Computed values

Within r²SCAN, Sc<sub>2</sub>Zr<sub>5</sub>O<sub>13</sub> (scandium zirconium oxide) (space group R3) is found to have a lowest eigenvalue of the piezoelectric strain tensor d<sub>3jk</sub> (field along polar axis 3) of -2.7 pC/N, a maximum thickness-shear electromechanical coupling coefficient k² of 2.0 %, a highest e<sub>31</sub>,f of a substrate-clamped film of 0.90 C/m² and a (e<sub>31</sub>,f²/ε)_max of 2.3 GPa. CdBeSe<sub>2</sub> (cadmium beryllium selenide) (space group Pna2<sub>1</sub>) was studied in r²SCAN, where its lowest eigenvalue of the piezoelectric strain tensor d<sub>3jk</sub> (field along polar axis 3) equals -1.4 pC/N, its maximum thickness-shear electromechanical coupling coefficient k² equals 0.6 %, its highest e<sub>31</sub>,f of a substrate-clamped film equals 0.17 C/m² and its (e<sub>31</sub>,f²/ε)_max equals 0.3 GPa.